Computed values

Compound, Space group, System, Theory, Remark, Specific surface energy [J m⁻²]
AlTa₃N₄ (101̄3) surface, P6₃/mmc, -, GGA-PBEsol, -, 2.82
BaPbTe₂ (0001) surface, R3̄m, -, r²SCAN, -, 0.32
ZrZn₃ (100) surface, Pm3̄m, -, r²SCAN, -, 1.46
ordered In₀.₂Ga₀.₈Sb (101̄4) surface, R3m, -, r2SCAN+rVV10, -, 0.79
LuHf2Re6, R-3m, (10-11) surface, r²SCAN, -, 2.90
Nb₁₄CoB₃₀ (0001) surface, P6/mmm, -, r²SCAN, -, 2.37
L21 Co₂VAl (211) surface, -, -, r²SCAN, -, 3.04
Ta₂Fe₃AlSb (112̄0) surface, R3m, spin-unpolarized, r²SCAN, -, 2.51
tetragonal TlInTe2, I4/mcm, (321) surface, r²SCAN, -, 0.24
AlSb, Pm-3n, (211) surface, r2SCAN+rVV10, -, 0.44
Pd2HfGa, P63/mmc, (10-10) surface, GGA-PBEsol, -, 1.94
Lu₃Y₃MoSb₂ (112̄0) surface, P6̄2m, -, r²SCAN, -, 1.05
AgHgTeI (001) surface, Pmma, -, r2SCAN+rVV10, -, 0.27
Ba3Pd2, R-3, (11-20) surface, r²SCAN, -, 0.42
Sc2TiO5, Pnma, (102) surface, r²SCAN, -, 0.98
K₂Pd₆Si (210) surface, Fm3̄m, -, r²SCAN, -, 0.79
NiAs-type niobium monosulfide (101̄1) surface, -, -, r²SCAN, -, 0.97
CdI2-type zirconium ditelluride (0001) surface, -, -, r2SCAN+rVV10, -, 0.18
CsY₄Ge₅ (010) surface, Cmcm, -, r²SCAN, -, 0.06
K2Dy4Cu4S9, C2/m, (10-1) surface, r²SCAN, -, 0.65
Ca24PdSn3O30(O2), P4mm, (102) surface, r²SCAN, perhaps lowered by a distortion, 1.18
In3Te2Se2, C2/m, (10-1) surface, r2SCAN+rVV10, -, 0.36
Mg₄Hg₂O₃ (0001) surface, P3̄m1, -, r²SCAN, -, 0.61
Ag4PbHgZn4(AsO4)6, C2, (110) surface, r²SCAN, may be polar, 0.56
K4BaO(CN2)2, C2/m, (021) surface, r²SCAN, -, 0.32
InGaSb2, Pmc21, (100) surface, r2SCAN+rVV10, -, 0.53
Rh₃Cu (112) surface, I4/mmm, -, r²SCAN, -, 2.04
Cu₄ZnAl (011) surface, Amm2, -, r²SCAN, -, 1.55
Sr₂CoTaO₆ (112̄2) surface, P6̄2c, spin-unpolarized, r²SCAN, may be polar, 1.80
BeB10C4, C2, (201) surface, r²SCAN, -, 2.76
Cs₂Sc₄O₇ (100) surface, C2/m, -, r2SCAN+rVV10, -, 0.37
ZnBe₃Se₄ (100) surface, Pmn2₁, -, r²SCAN, -, 0.45